Computed values

crystal; symmetry; method; result
Cs3SiS3; C2/m; r2SCAN+rVV10; "principal EFG component Vzz at the Si site -2.25 ×10²¹ V/m²; (Vxx − Vyy)/Vzz at the Si site 0.02"
monoclinic La2Au5Sn3; C2/c; r²SCAN; "principal EFG component Vzz at the La site 3.13 ×10²¹ V/m²; (Vxx − Vyy)/Vzz at the La site 0.55; magnitude of the La quadrupole coupling constant 15.6 MHz; highest zero-field quadrupole resonance frequency of the La nuclei 3.23 MHz"
Sr2CoCuSn4; Amm2; r²SCAN; "principal EFG component Vzz at the Co site 2.23 ×10²¹ V/m²; (Vxx − Vyy)/Vzz at the Co site 0.36; magnitude of the Co quadrupole coupling constant 22.7 MHz; highest zero-field quadrupole resonance frequency of the Co nuclei 4.80 MHz; principal EFG component Vzz at the Cu site -1.97 ×10²¹ V/m²; (Vxx − Vyy)/Vzz at the Cu site 0.31"
tetragonal SrPt2ZnIn; I-4m2; r²SCAN; "principal EFG component Vzz at the Sr site 6.77 ×10²¹ V/m²; (Vxx − Vyy)/Vzz at the Sr site 0.00; magnitude of the Sr quadrupole coupling constant 49.9 MHz; highest zero-field quadrupole resonance frequency of the Sr nuclei 8.32 MHz; principal EFG component Vzz at the Zn site 0.81 ×10²¹ V/m²; (Vxx − Vyy)/Vzz at the Zn site 0.00"
monoclinic C10H12N6O2; P21/c; r2SCAN+rVV10; "principal EFG component Vzz at the O site -14.3 ×10²¹ V/m²; (Vxx − Vyy)/Vzz at the O site 0.84; magnitude of the O quadrupole coupling constant 8.83 MHz; highest zero-field quadrupole resonance frequency of the O nuclei 2.40 MHz"
corundum-type Co4Nb2O9; -; r2SCAN+U; "principal EFG component Vzz at the Nb site 5.29 ×10²¹ V/m²; (Vxx − Vyy)/Vzz at the Nb site 0.00; magnitude of the Nb quadrupole coupling constant 40.9 MHz; highest zero-field quadrupole resonance frequency of the Nb nuclei 6.82 MHz"
La2NbN3; C2/c; r²SCAN; "principal EFG component Vzz at the Nb site -8.92 ×10²¹ V/m²; (Vxx − Vyy)/Vzz at the Nb site 0.49; magnitude of the Nb quadrupole coupling constant 69.0 MHz; highest zero-field quadrupole resonance frequency of the Nb nuclei 11.3 MHz"
Ca4Au3Al; Pmm2; r²SCAN; "principal EFG component Vzz at the Al site 2.18 ×10²¹ V/m²; (Vxx − Vyy)/Vzz at the Al site 0.04; magnitude of the Al quadrupole coupling constant 7.74 MHz; highest zero-field quadrupole resonance frequency of the Al nuclei 2.32 MHz"
orthorhombic V2IrGa; Immm; r²SCAN; "principal EFG component Vzz at the V site -2.31 ×10²¹ V/m²; (Vxx − Vyy)/Vzz at the V site 0.85; magnitude of the V quadrupole coupling constant 2.90 MHz; highest zero-field quadrupole resonance frequency of the V nuclei 0.573 MHz; principal EFG component Vzz at the Ga site 4.00 ×10²¹ V/m²; (Vxx − Vyy)/Vzz at the Ga site 0.41"
trigonal CsHoSnCl6; P312; r2SCAN+rVV10; "principal EFG component Vzz at the Cl site -4.24 ×10²¹ V/m²; (Vxx − Vyy)/Vzz at the Cl site 0.77; magnitude of the Cl quadrupole coupling constant 8.38 MHz; highest zero-field quadrupole resonance frequency of the Cl nuclei 4.59 MHz"
orthorhombic KTlSe3; Cmc21; r2SCAN+rVV10; "principal EFG component Vzz at the K site -0.77 ×10²¹ V/m²; (Vxx − Vyy)/Vzz at the K site 0.02; magnitude of the K quadrupole coupling constant 1.13 MHz; highest zero-field quadrupole resonance frequency of the K nuclei 0.564 MHz; principal EFG component Vzz at the Tl site 13.1 ×10²¹ V/m²; (Vxx − Vyy)/Vzz at the Tl site 0.65"
Ca3Fe3SbSi2O14; P321; r2SCAN+U; "principal EFG component Vzz at the Ca site -1.97 ×10²¹ V/m²; (Vxx − Vyy)/Vzz at the Ca site 0.84; magnitude of the Ca quadrupole coupling constant 1.94 MHz; highest zero-field quadrupole resonance frequency of the Ca nuclei 0.385 MHz; principal EFG component Vzz at the Fe site -5.76 ×10²¹ V/m²; (Vxx − Vyy)/Vzz at the Fe site 0.40"
monoclinic Sn2WF8; C2/m; r2SCAN+U+rVV10; "principal EFG component Vzz at the Sn site -23.1 ×10²¹ V/m²; (Vxx − Vyy)/Vzz at the Sn site 0.10; principal EFG component Vzz at the W site -29.7 ×10²¹ V/m²; (Vxx − Vyy)/Vzz at the W site 0.34"
tetragonal VCuSn2; P4/nmm; r²SCAN; "principal EFG component Vzz at the V site 1.52 ×10²¹ V/m²; (Vxx − Vyy)/Vzz at the V site 0.29; magnitude of the V quadrupole coupling constant 1.91 MHz; highest zero-field quadrupole resonance frequency of the V nuclei 0.406 MHz; principal EFG component Vzz at the Cu site -0.28 ×10²¹ V/m²; (Vxx − Vyy)/Vzz at the Cu site 0.02"
tetragonal Mg14GaSn; P4/mmm; r²SCAN; "principal EFG component Vzz at the Ga site 2.15 ×10²¹ V/m²; (Vxx − Vyy)/Vzz at the Ga site 0.00; magnitude of the Ga quadrupole coupling constant 8.87 MHz; highest zero-field quadrupole resonance frequency of the Ga nuclei 4.44 MHz; principal EFG component Vzz at the Sn site 4.61 ×10²¹ V/m²; (Vxx − Vyy)/Vzz at the Sn site 0.00"
orthorhombic HgCdS2; Pmn21; r2SCAN+rVV10; "principal EFG component Vzz at the Cd site 0.42 ×10²¹ V/m²; (Vxx − Vyy)/Vzz at the Cd site 0.91"